{"compound": "gaseous Ge(SMe)4⁻", "system": "doublet, anion of: tetrakis(methanethiolato)germane", "method": "ωB97X-D3(BJ)", "Hirshfeld partial charge on germanium [e]": 0.14, "least positive Hirshfeld charge on one methanethiolato ligand [e]": -0.32, "most positive Hirshfeld charge on one methanethiolato ligand [e]": -0.26, "net Hirshfeld spin population at the Ge site": 0.35, "lowest Hirshfeld spin population on one methanethiolato ligand": 0.04, "highest Hirshfeld spin population on one methanethiolato ligand": 0.28}